Calculations on Ga1 In1 S4 Sr1 [P4/nbm, no. 125] with MACE-MPA-0 (machine-learned potential) yield an elastic constant C44 of 15.57 GPa, a Poisson's ratio (Hill average) of 0.269, a longitudinal speed of sound in a polycrystal of 3.953 km/s, a transverse speed of sound in a polycrystal of 2.223 km/s and an elastic Debye temperature of 249.6 K.
Calculations on Ba1 Na2 P2 Sr1 [P-4m2, no. 115] with PET-OMAD-S (machine-learned potential) yield an elastic constant C44 of 5.88 GPa, a Poisson's ratio (Hill average) of 0.359, a longitudinal speed of sound in a polycrystal of 3.789 km/s, a transverse speed of sound in a polycrystal of 1.779 km/s and an elastic Debye temperature of 191.6 K.
With PET-OMat-S (machine-learned potential), we obtain for Er1 Lu1 O8 V2 [I-4, no. 82] an elastic constant C44 of 55.98 GPa, a Poisson's ratio (Hill average) of 0.322, a longitudinal speed of sound in a polycrystal of 5.827 km/s, a transverse speed of sound in a polycrystal of 2.986 km/s and an elastic Debye temperature of 438.2 K.
Calculations on Ba1 Na2 Se4 Si1 [I-42m, no. 121] with DFT (PBEsol) yield an elastic constant C44 of 11.50 GPa.
Calculations on As1 Ca1 La1 Te1 [R3m, no. 160] with PET-OMAD-S (machine-learned potential) yield an elastic constant C44 of 34.56 GPa, a Poisson's ratio (Hill average) of 0.268, a longitudinal speed of sound in a polycrystal of 3.750 km/s, a transverse speed of sound in a polycrystal of 2.111 km/s and an elastic Debye temperature of 224.7 K.
Calculations on Ba1 Si2 Sr1 Zn2 [P-3m1, no. 164] with HSE12 yield an elastic constant C44 of 36.50 GPa, a Poisson's ratio (Hill average) of 0.180, a longitudinal speed of sound in a polycrystal of 4.836 km/s, a transverse speed of sound in a polycrystal of 3.020 km/s and an elastic Debye temperature of 336.4 K.
Calculations on Ca1 F6 Te1 [Fm-3m, no. 225] with DFT (PBEsol) yield an elastic constant C44 of 6.96 GPa and a Poisson's ratio (Hill average) of 0.334.
Calculations on In2 O1 Ti6 [P-3m1, no. 164] with HISS (remark: doubtful: the cell is unstable against strain in DFT) yield an elastic constant C44 of 74.80 GPa, a Poisson's ratio (Hill average) of 0.255, a longitudinal speed of sound in a polycrystal of 6.394 km/s, a transverse speed of sound in a polycrystal of 3.670 km/s and an elastic Debye temperature of 483.5 K.
With PET-OMAD-S (machine-learned potential), we obtain for Nb2 W5 [R-3m, no. 166] an elastic constant C44 of 96.90 GPa, a Poisson's ratio (Hill average) of 0.332, a longitudinal speed of sound in a polycrystal of 4.825 km/s, a transverse speed of sound in a polycrystal of 2.423 km/s and an elastic Debye temperature of 319.8 K.
With PET-OMAD-S (machine-learned potential), we obtain for Mg1 Sb1 Zr1 [P4/nmm, no. 129] an elastic constant C44 of 28.41 GPa, a Poisson's ratio (Hill average) of 0.305, a longitudinal speed of sound in a polycrystal of 4.372 km/s, a transverse speed of sound in a polycrystal of 2.315 km/s and an elastic Debye temperature of 272.0 K.
With MACE-MPA-0 (machine-learned potential), we obtain for CaPd2PGe [I4mm] an elastic constant C44 of 34.16 GPa, a Poisson's ratio (Hill average) of 0.348, a longitudinal speed of sound in a polycrystal of 4.418 km/s, a transverse speed of sound in a polycrystal of 2.131 km/s and an elastic Debye temperature of 272.0 K.
Calculations on Al5 Rh4 Ta1 [P4/mmm, no. 123] with SevenNet-0 (machine-learned potential) yield an elastic constant C44 of 56.73 GPa, a Poisson's ratio (Hill average) of 0.401, a longitudinal speed of sound in a polycrystal of 5.521 km/s, a transverse speed of sound in a polycrystal of 2.244 km/s and an elastic Debye temperature of 312.1 K.
Calculations on Al3 Ir2 Pd1 Zr3 [P-62m, no. 189] with SevenNet-l3i5 (machine-learned potential) yield an elastic constant C44 of 31.77 GPa, a Poisson's ratio (Hill average) of 0.420, a longitudinal speed of sound in a polycrystal of 4.618 km/s, a transverse speed of sound in a polycrystal of 1.710 km/s and an elastic Debye temperature of 222.1 K.
Calculations on SrPdCu2 [R-3m] with MACE-MPA-0 (machine-learned potential) yield an elastic constant C44 of 12.66 GPa, a Poisson's ratio (Hill average) of 0.333, a longitudinal speed of sound in a polycrystal of 3.634 km/s, a transverse speed of sound in a polycrystal of 1.820 km/s and an elastic Debye temperature of 219.3 K.
Calculations on Cu1 Ni1 P1 [F-43m, no. 216] with DFT (PBEsol) yield an elastic constant C44 of 67.88 GPa, a Poisson's ratio (Hill average) of 0.345, a longitudinal speed of sound in a polycrystal of 6.073 km/s, a transverse speed of sound in a polycrystal of 2.957 km/s and an elastic Debye temperature of 428.2 K.
With SevenNet-l3i5 (machine-learned potential), we obtain for Cs1 I2 K2 O1 Rb1 [I4mm, no. 107] an elastic constant C44 of 0.79 GPa and a Poisson's ratio (Hill average) of 0.366.